First-principles data

crystal & symmetry & case & method & ionization potential (IP) [eV] & measured \\
\hline
SC16 GaAs & Pa-3 & (001) surface, 6.9 Å film & DFT-LDA & 5.5 & GaAs (F-43m): ionisation energy 5.4 eV ((001) face, c(2x8) reconstruction, corrected value, ultraviolet photoemission) \\
VOF$_{3}$ & Cmc2$_{1}$ & 2D slab, 1L nanosheet & r2SCAN+D3(BJ) & 10.4 & - \\
AlSb (001) surface & P4$_{2}$/mnm & film thickness 10.9 Å & r2SCAN+D3(BJ) & 5.0 & AlSb (F-43m): ionisation energy 5.2 eV \\
HfSi$_{2}$C$_{3}$ (100) surface & Imm2 & film thickness 8.0 Å & HSE06 hybrid DFT & 4.7 & - \\